DFT results

rock-salt strontium polonide(110) surface (11.9 Å thick) was studied in HSE06, where its IP equals 4.29 eV.

A (111) slab of lithium hexahydridoplatinate(IV) (Fm$\bar{3}$m) (7.6 Å thick) was studied in PBEsol, where its IP equals 6.04 eV.

Within HSE06, the (110) surface of SrCaSi (F-43m) (10.4 Å film) is found to have an IP of 3.27 eV.

Within rev-vdW-DF2, a sheet of HfNAt (Pmmn) (2 layers) is found to have an IP of 5.14 eV.

Within r2SCAN, a neutral vacant Te site (site 3 of 9) in a sheet of Sc$_2$Bi$_2$Sb$_2$Te$_9$ (30-atom supercell) (remark: doubtful) is found to have an IP of 4.76 eV.

Ba$_2$CaF$_6$(010) surface (Immm) (8.9 Å thick) was studied in HSE06, where its IP equals 8.01 eV.

ordered Cd$_{0.4}$Hg$_{0.6}$S$_{0.6}$Se$_{0.4}$(010) surface (Imm2) (4.2 Å thick) was studied in HSE06, where its IP equals 6.04 eV.

Within HSE06, ordered In$_{0.6}$Al$_{0.4}$P(100) surface (C2) (4.5 Å thick) is found to have an IP of 6.00 eV.